First-principles data

With DFT-r2SCAN, we obtain for the (010) surface of KAsO3 in P-1 a surface formation energy of 0.22 J/m^2.
With DFT-PBEsol, we obtain for the (02-21) surface of Y2Ni3Ir in R-3m (no spin) a surface formation energy of 1.82 J/m^2.
With DFT-r2SCAN, we obtain for the (011) facet of Th5As4Se in Immm, No. 71 a surface formation energy of 1.08 J/m^2.
Calculations on the (11-21) facet of MgRh6As4 in P-6m2, No. 187 with DFT-r2SCAN yield a surface formation energy of 1.34 J/m^2.
With DFT-r2SCAN, we obtain for the (110) facet of Ag3Au5 in Cmmm, No. 65 a surface formation energy of 1.05 J/m^2.
With DFT-r2SCAN, we obtain for the (001) facet of Sr3MgGeN4 in Pnna, No. 52 a surface formation energy of 0.88 J/m^2.
With DFT-r2SCAN, we obtain for the (31-2) surface of Ca2HfO4 in C2/m a surface formation energy of 0.80 J/m^2.
Calculations on the (01-12) facet of Na9ScMo6O24 in R-3, No. 148 with DFT-r2SCAN yield a surface formation energy of 0.43 J/m^2.
Calculations on the (107) surface of Na3Cd4 in Immm with r2SCAN+rVV10 (remark: perhaps lowered by a distortion) yield a surface formation energy of 0.40 J/m^2.
With DFT-r2SCAN, we obtain for the (001) facet of CaFe2O4-type BaLa2O4 a surface formation energy of 0.66 J/m^2.
With DFT-r2SCAN, we obtain for the (110) facet of Ti4AgIn in P4/mmm, No. 123 a surface formation energy of 1.85 J/m^2.
Calculations on the (11-20) facet of NiAs-type IrSb with DFT-PBEsol yield a surface formation energy of 1.27 J/m^2.
With r2SCAN+rVV10, we obtain for the (001) facet of MgZn4Te5 in I-4m2, No. 119 a surface formation energy of 0.53 J/m^2.
Calculations on the (010) facet of ZrTi3C4 in Cmmm, No. 65 with DFT-r2SCAN yield a surface formation energy of 1.73 J/m^2.
Calculations on the (001) facet of Sc4OsPt3 in P4/mmm, No. 123 with DFT-r2SCAN yield a surface formation energy of 1.74 J/m^2.
With r2SCAN+rVV10, we obtain for the (0001) surface of β-GaS in P63/mmc a surface formation energy of 0.13 J/m^2.
Calculations on the (103) facet of MgHgGe2P4 in I-4, No. 82 with r2SCAN+rVV10 (remark: may be polar) yield a surface formation energy of 0.92 J/m^2.
Calculations on the (21-30) surface of Sr3Ta6Si4O26 in P-62m with DFT-r2SCAN (remark: may be polar) yield a surface formation energy of 1.48 J/m^2.
With DFT-r2SCAN, we obtain for the (001) surface of Ti4V3 in P21/m a surface formation energy of 2.03 J/m^2.
Calculations on the (100) facet of BiSc3S6 in Fdd2, No. 43 with r2SCAN+rVV10 yield a surface formation energy of 0.52 J/m^2.
With r2SCAN+rVV10, we obtain for the (112) surface of CsZnI3 in Cmc21 a surface formation energy of 0.23 J/m^2.
Calculations on the (11-21) surface of Hf3MoZn2 in P-3m1 with DFT-r2SCAN yield a surface formation energy of 2.24 J/m^2.
Calculations on the (100) facet of BiSc(PO4)2 in I-4m2, No. 119 with DFT-r2SCAN yield a surface formation energy of 0.48 J/m^2.
With DFT-r2SCAN, we obtain for the (20-21) facet of 4H-barium rhodate in P63/mmc, No. 194 a surface formation energy of 1.03 J/m^2.
With DFT-r2SCAN, we obtain for the (11-3) facet of Fe2Pd5 in C2/c, No. 15 a surface formation energy of 1.67 J/m^2.
Calculations on the (010) surface of PrCu4Al in Cmmm with DFT-r2SCAN yield a surface formation energy of 1.36 J/m^2.
Calculations on the (11-2) facet of La3BiO6 in P21/c, No. 14 with DFT-r2SCAN yield a surface formation energy of 0.66 J/m^2.
With DFT-r2SCAN, we obtain for the (10-17) facet of Sc5Se4S in R-3m, No. 166 a surface formation energy of 0.64 J/m^2.
Calculations on the (001) facet of Hf2ZrGaN in Cmcm, No. 63 with DFT-r2SCAN yield a surface formation energy of 2.12 J/m^2.
With DFT-r2SCAN, we obtain for the (211) facet of MoBe in Pm-3m, No. 221 a surface formation energy of 1.33 J/m^2.
With DFT-r2SCAN, we obtain for the (110) surface of GaSiO3 in I41/a a surface formation energy of 0.83 J/m^2.
With r2SCAN+rVV10, we obtain for the (001) facet of Ba2Al in C2/m, No. 12 a surface formation energy of 0.32 J/m^2.